compound; symmetry; system; method; remark; computed bandgap energy [eV]; measured
KOsOCl4; C2/m, #12; uniaxial strain ε = -1.6% along [010]; rev-vdW-DF2; -; 0.00; -
La2Li3AlSn4; P-4m2, #115; cell parameters taken from La2Ag3AlSn4; hybrid DFT (HSE06); -; 0.00; -
Mg2SiO4; P-3m1, #164; uniaxial strain ε = -1.5% along [1-100]; DFT-PBEsol; -; 4.71; unstrained Mg2SiO4 (forsterite, Pnma): band gap 8.7 eV (300 K, normal-incidence specular reflectance)
Fe3Mn; P2/m, #10; -; DFT-PBEsol; -; 0.00; -
Ta4Co7Ag; R-3m, #166; under uniaxial strain of -3% in the [1-100] direction, other dimensions fixed; PBEsol+DMFT; -; 0.00; -
Al3S4; P-43m, #215; -; hybrid DFT (HSE06); -; 0.00; -
Mg2Zn4Se5S; P1, #1; -; DFT (r2SCAN); -; 2.21; -
C4H10F4SiS2; P21/c; -; GW (G0W0@r2SCAN); -; 8.49; -
CrSi; P2_1/c, #14; -; rSCAN; -; 0.00; CrSi (P213): band gap 0 eV (metallic, no gap)
InSnO3; P-31m, #162; (0001) biaxial strain, ε = -1.6%; hybrid DFT (HSE06); -; 2.33; -
Cr6SnP; Pm-3, #200; -; HSEsol; -; 0.00; -
Fe4CoPd3; P4/mmm, #123; -; BEEF-vdW; -; 0.00; -
TaNb3B4; Pm-3m; -; SG4; -; 0.00; -
Ba3SrNi4O8; Imm2, #44; uniaxial strain ε = -0.5% along [001]; AM05; doubtful: the gap is so narrow that the bands may be crossed or inverted; 0.13; -
ScRh4In3; R-3m, #166; [1-100], [0001] shear strain component = +6.75%; PBEsol+DMFT; -; 0.00; -
TiNb3CN3; R3m; -3% biaxial strain in the (10-10) plane; MVS; -; 0.00; -